Calculated properties

W on the Hf site next to interstitial H in monoclinic HfO2 [P2_1/c] (defect charge -1, C1 point symmetry) was studied in PBEsol at r²SCAN's lattice, where its H-W bond distance at the defect site equals 1.673 Å.